pair of neutral Fe and Pd atoms in vacuum, state: lowest found, energy reference: free atoms by scalar-relativistic CCSD(T) (remark: not checked against measurements) → pair interaction energy at an interatomic distance of 0.3 Å 7718.4 eV, pair interaction energy at an interatomic distance of 0.35 Å 5185.6 eV, pair interaction energy at an interatomic distance of 0.4 Å 3604.1 eV, pair interaction energy at an interatomic distance of 0.45 Å 2580.7 eV, pair interaction energy at an interatomic distance of 0.5 Å 1900.0 eV, pair interaction energy at an interatomic distance of 0.6 Å 1019.0 eV
gas-phase dissociative ionization e⁻ + SiMe(OMe)3 → SiMe(OMe)2 + OCH3⁺ (rearranged) + 2 e⁻ by B2GP-PLYP-D3(BJ)//ωB97X-D3(BJ) (remark: not checked against measurements) → thermochemical threshold at 0 K 12.41 eV
the gas-phase ligand exchange Rh(hfac)(CO)2 + AlH3 → RhH(CO)2 + AlH2(hfac), hfac: hexafluoroacetylacetonate by PBE0-D3(BJ)//ωB97X-D3(BJ) (remark: not checked against measurements) → ΔH of reaction at 298 K -84.9 kJ/mol
sapphire (Al2O3), iridium substitutional on aluminum, charge 0, atom: Al with 6 O at 1.84 to 2.02 Å, 2.6 Å from the defect by PBEsol ΔSCF on r2SCAN geometries (remark: such values missed their lab check, which had only other elements) → binding-energy shift of the Al 2p photoemission peak from its position in the defect-free material 0.23 eV
wurtzite GaN with 41.7% Sc on the cation sublattice, (0001) monodomain film, in-plane biaxial strain -3%, a single quasi-random Ga28Sc20N48 configuration by PBEsol (remark: the same calculation in r2SCAN+rVV10 missed its lab check) → d33,f (clamped film, out-of-plane) 3.22 pm/V
organosilicate glass (SiCOH) with one methyl group to three Si (modelled as Si30C10O55H30), one NH3 molecule by transition-state theory on rev-vdW-DF2 on r2SCAN+rVV10 geometries (remark: not checked against measurements; the glass is a bond-switching model; may hold only below about 10^5 Pa; uncertain by an order of magnitude or more; a real film may be far more permeable; in some cells what the saddle joins is unconfirmed, or a lower path may be missing, or the top is approximate, as no saddle converged) → median log10 gas permeability over 5 cells (mol·m⁻¹·s⁻¹·Pa⁻¹, dilute limit, 25 °C) -22.0
fragmentation of adsorbed Mo(C6H6) into one Mo adatom and adsorbed C6H6 on Mo(110) already carrying 10.7 O adatoms per square nanometer, slab area 1.12 × 10⁻¹⁴ cm² per cell by optB88-vdW//rev-vdW-DF2 (remark: the same calculation in rev-vdW-DF2 missed its lab check on clean surfaces' barriers; the layer has a lower arrangement that the search missed; the clean surface was searched harder than the layer; only an estimate, as no saddle converged; it binds differently on the clean surface) → transition-state energy relative to that on the clean surface, both referenced to the gas phase 2.19 eV
Co2B (space group I4/mcm) by r2SCAN+rVV10//rev-vdW-DF2 (remark: not checked against measurements) → formation energy per atom -0.22 eV/atom
the gas-phase reaction W(OEt)6 → WH(OEt)5 + MeCHO by transition-state theory on ωB97M(2)//PBE0-D3(BJ) (remark: not checked against measurements) → decadic logarithm of k∞ in s⁻¹ at a temperature of 200 °C -12.1, decadic logarithm of k∞ in s⁻¹ at a temperature of 300 °C -7.7, decadic logarithm of k∞ in s⁻¹ at a temperature of 400 °C -4.6
first intermediate in the aqueous oxidation of the Ge-Si bond of Ge(SiH3)2(OH)-SiH3 (a cluster model of SiGe) by H2O2, 3 further explicit waters, etchant at 1 mol/L, multistep oxidation; at this point: with the bond whole by B3LYP-D4/C-PCM → Ge(central)–Si(leaving) bond length 2.936 angstrom
gas-phase electron-impact dissociative ionization e + SiClBr → SiBr⁺ + Cl + 2e by B2GP-PLYP-D3(BJ)//ωB97X-D3(BJ) (remark: not checked against measurements) → thermochemical threshold at 0 K 11.56 eV
bare NiAl(110), Si atom (bonded to F and 3 C) of intact adsorbed SiMe3F, coverage 1.08 per nm² by r2SCAN ΔSCF on r2SCAN+rVV10 geometries (remark: its lab check passed, but had no case like this; the hole is probably overscreened in this small cell) → Si 2p3/2 core-level binding energy (CLBE, Fermi-level reference, aligned to one measured peak) 102.21 eV
m-HfO2 (100) slab in vacuum (P21/c, 6 cation layers), with 2 NH in place of 2 O per face in a 27 Å² surface unit cell by one-shot HSE06 on r2SCAN+rVV10 orbitals and geometries (remark: not checked against measurements; sensitive to the arrangement of H) → change in ionization potential relative to the bare film (from the bulk VBM, averaged over both surfaces) -1.77 eV
bond scission of adsorbed CH2CHOH that gives CH2COH* and H* on iridium (111) by harmonic transition-state theory on optB88-vdW//rev-vdW-DF2 (remark: the same calculation in rev-vdW-DF2 missed its lab check on barriers) → log10 of the rate constant of the forward reaction in s⁻¹ at 200 °C 9.3, log10 of the rate constant of the forward reaction in s⁻¹ at 300 °C 10.0, log10 of the rate constant of the forward reaction in s⁻¹ at 400 °C 10.5, log10 of the reverse reaction rate per site in s⁻¹ at unit coverages and 300 °C 5.3, reactive sticking coefficient at 300 °C (log10) 0.0
amorphous InGaZnO4 of low density (4.75 g/cm³), In atom (neighbours O at 2.07, 2.09, 2.17, 2.18 and 2.28 Å; nearest metal Ga at 3.01 Å; 4.96 Å from the defect) at an O vacancy (charge +1; the missing O was bonded to 2 Ga and 1 Zn; nearest metals Ga at 1.7 Å, Ga at 1.9 Å, Zn at 2.3 Å, Ga at 3.6 Å and In at 3.8 Å) by LAK on r2SCAN geometries (remark: a learned potential made the glass; this form is never the stable one in HSE06) → s-like net spin within the atom's PAW radius 0.004 electrons, α minus β p-electron population in the atom's PAW sphere 0.002 electrons, local d spin magnetization in the PAW sphere 0.000 electrons
calcium and tantalum co-doped zinc blende AlN, 8.33 at.% Ca and 4.17 at.% Ta on the cation sublattice, fully relaxed, single Al42Ca4Ta2N48 SQS by HSE06 on r2SCAN+rVV10 geometries (remark: this method missed its lab check) → theoretical VBM–CBM gap (counting any defect levels) 2.66 eV
amorphous SiO2 with 4.1 OH per nm², C atom (bonded to 3 H and N; one of 6 alike) of intact adsorbed Al(NMe2)3, coverage 0.69 per nm² by HSE06 ΔSCF on r2SCAN+rVV10 geometries (remark: its lab check passed, but had no case like this; one small patch, and a learned potential made the glass; the surface is metastable, as it has a lower form; at best metastable, as a reacted form is lower) → C 1s XPS binding energy referred to the vacuum level of the surface before adsorption and calibrated to a single measured peak 291.02 eV
the aqueous cleavage of the In-O bond of In(OH)2(H2O)-OSn(OH)3 (a cluster model of an oxide of In, Ga, Zn or Sn, such as IGZO or ITO) by HF, 3 further explicit waters, etchant at 1 mol/L, a path on which the metal first binds the new group by ωB97M-V/SMD//B3LYP-D4 (remark: this method missed its lab check; the change with temperature is unreliable; the metal has fewer neighbors than in many solids, so may react far more easily than its film; the metal may hold too few waters; ωB97M-V's barriers on metals are below measured ones; forms with a further bridge, which can be much lower, were left out) → activation free energy at 80 °C (largest rise from the reactants or any earlier minimum) 51.3 kJ/mol, log10 k (Eyring, per bond, k in s⁻¹, 80 °C, 1 M etchant) 5.3
a 4-atom Mo cluster on monolayer WSe2, unreacted with the surface by rev-vdW-DF2 (remark: the same calculation in r2SCAN+rVV10 missed its lab check; rests on an intact structure that is metastable against reacting with the surface) → energy of the heaped or upright form less the flat-lying form -0.40 eV
HfZrO4 (space group Pc), interstitial N, polar orthorhombic phase, Hf and Zr in alternate (001) planes, charge 0, spin 1/2, about C1 symmetry, nucleus: Zr with 7 O at 2.02 to 2.25 Å and 1 N at 2.89 Å, 2.89 Å from the atom with the most spin by r2SCAN on HSE06 geometries → quadrupolar coupling constant of ⁹¹Zr -26.3 MHz, spin density integrated over the atom's Voronoi cell 0.009 electrons
N1 Ta1 (space group P-6m2), free-standing [0001] NW (diameter 0.62 nm), Ta4N4 per period, 8 atoms in total by RPBE on rescaled r2SCAN geometries (remark: partly reconstructed from the ideal cut) → maximum atomic magnetic moment 0.28 μB, algebraically smallest magnetic moment on any atom (largest moment defined as positive) -0.28 μB, net magnetic moment per 8-atom cell (sum of atomic moments) 0.00 μB
H interstitial in amorphous In-Zn-O (In:Zn = 5:1) by HISS (remark: a learned potential made the glass; not checked against measurements) → inter-sample SD of the (+1/-1) defect transition level from each charge state's minimum-energy site (non-hydride configurations excluded at q = -1) 0.06 eV
Ru (0001), bare, reaction Hacac → acac* + H* (by O-H scission; Hacac = acetylacetone (enol)), 1.01 nm² surface unit cell, gas-phase pressure of 10 Pa by transition-state theory on r2SCAN+rVV10 (remark: this method missed its lab check on sticking probabilities; with estimated vibrations) → log10 of the forward prefactor in s⁻¹ at 250 °C, with the adsorbed state as the initial state 13.0, lg(k/s⁻¹) for the reaction starting from the adsorbed state, 250 °C 3.7
wurtzite AlN co-doped with Ca (8.33% of cation sites) and Hf (8.33% of cation sites), (0001)-oriented film at +2% biaxial strain, single Al40Ca4Hf4N48 special quasirandom structure by LDA (remark: the same calculation in r2SCAN+rVV10 missed its lab check) → basal-plane high-frequency permittivity ε_∞,11, 3 ∥ c 4.98, high-frequency dielectric constant parallel to the c axis 5.25